Simulation summary

NaAgPtF6 (P312, no. 149) was studied in r²SCAN-L, where its formation energy equals -1.75 eV/atom.
As measured, AlF3 (R-3c) has a formation enthalpy of -1504 kJ/mol (298 K). alpha-aluminium trifluoride was studied in MS2 (remark: doubtful: it includes the strain energy of another functional's geometry), where its formation energy equals -3.44 eV/atom.
Hf2RhAu3 (P4mm, no. 99) was studied in RPA@r²SCAN, where its formation energy equals -0.66 eV/atom.
Ag2PbSnCl6 (R3, no. 146) was studied in r²SCAN+SOC, where its formation energy equals -0.96 eV/atom.
ZnV2O6 (zinc metavanadate) (C2, no. 5) was studied in HSE06 (remark: doubtful: it includes the strain energy of another functional's geometry), where its formation energy equals -2.21 eV/atom.
Within MACE-MPA-0 (machine-learned potential), Mo3Ni (Pm-3n, no. 223) is found to have a formation energy of 0.02 eV/atom.
Hf2O (P42/mnm) was studied in OFR2 (remark: doubtful: it includes the strain energy of another functional's geometry), where its formation energy equals -1.78 eV/atom.
HfZrN2Se (C2/m, no. 12) was studied in SOGGA11, where its formation energy equals -1.72 eV/atom.
Within LDA, Hf2ZrRh (P4/mmm, no. 123) is found to have a formation energy of -0.49 eV/atom.
Sn2MnO4 (P42/mbc, no. 135) was studied in HSE06 (remark: not the ground state), where its formation energy equals -1.40 eV/atom.
HfPd5Al (P4/mmm, no. 123) was studied in r²SCAN, where its formation energy equals -0.82 eV/atom.
Within TM, CdPt5P (P4/mmm, no. 123) is found to have a formation energy of -0.36 eV/atom.
Sb2InGaS6 (R3, no. 146) was studied in HSE06, where its formation energy equals -0.36 eV/atom.
Within PBEsol, Sr2LaTaO6 (R-3) is found to have a formation energy of -3.15 eV/atom.
Within r²SCAN, Ta2AuZn (Cmm2, no. 35) is found to have a formation energy of -0.09 eV/atom.
Within PET-OMat-S (machine-learned potential), PrIrSi (P4/nmm, no. 129) is found to have a formation energy of -0.92 eV/atom.